Calculated properties

zinc-blende GaAs [F-43m], complex of a B-on-Ga substitution and antisite Ga on the As sublattice (B(Ga)–Ga(As)), charge +1, spin 1/2, about Cs symmetry, nucleus: As with 4 Ga at 2.44 to 2.47 Å, 4.04 Å from the atom with the most spin, mean of 2 alike by DFT-HSE06 (remark: probably depends on the cell's size) -> quadrupole coupling eQVzz/h of ⁷⁵As 19.8 MHz, field-gradient asymmetry η 0.48, net spin on the atom (in its Voronoi cell) 0.069 electrons, net s spin on the atom (in its PAW sphere) 0.002 electrons, net p spin on the atom (in its PAW sphere) 0.038 electrons, net d spin on the atom (in its PAW sphere) 0.001 electrons